Computed values

Si-I, substitutional bismuth atom paired with a substitutional selenium atom, 0 charge state, S = 1/2, near-C3v symmetry by r2SCAN on HSE06 geometries (remark: probably depends on the cell's size) => N↑ − N↓ summed over all Bi atoms 0.01 electrons, N↑ − N↓ summed over all Se atoms 0.03 electrons, N↑ − N↓ summed over all Si atoms 0.97 electrons